r²SCAN+rVV10//rev-vdW-DF2 run on NH/MoSi₂(110) adlayer (tetragonal, Mo/Si-terminated substrate), surface cell area 1.25 nm² (remark: not checked against measurements; the surface itself rearranges; may be too high, as it was run without spin) finished: mean energy of formation per adsorbate from NH₃(g) and H₂(g) at 11.2 per nm² = -0.10 eV